Calculated properties

| crystal | symmetry | system | theory | remark | energy of formation [eV/atom] |
|---|---|---|---|---|---|
| Y₃Cu₄Ge₄ | Immm | - | DFT (PBEsol) | - | -0.70 |
| CrPt6Ga | P4/mmm | - | r2SCAN meta-GGA | - | -0.39 |
| LaLuAl₂O₆ | P3̄m1 | - | DFT (PBEsol) | - | -3.23 |
| PbCdSe₂ | Pmmn | - | rev-vdW-DF2 | - | -0.44 |
| Mg₄La₄BiP₃O₂ | Amm2 | - | r2SCAN meta-GGA | - | -1.60 |
| Fe₂ZnAl | I4/mmm | ferromagnetic | r2SCAN meta-GGA | - | -0.10 |
| Ca₂TaIr₄Si₃ | P4̄m2 | - | HSE06 hybrid DFT | - | -0.91 |
| BaAl2PbO6 | R-3 | - | DFT (PBEsol) | - | -2.38 |
| Ge₃SnS₂Se₂ | Pmm2 | - | DFT (PBEsol) | doubtful: it relaxed to a cell whose proportions differ from the given one's by over 8% | -0.30 |
| ZnIn4P4Te | R3m | - | r2SCAN meta-GGA | - | -0.40 |
| InGa₃S₄ | R3m | - | MS0 | doubtful: it includes the strain energy of another functional's geometry | -0.61 |
| BaLa5S8 | I-4 | - | SevenNet-0 (machine-learned potential) | - | -2.19 |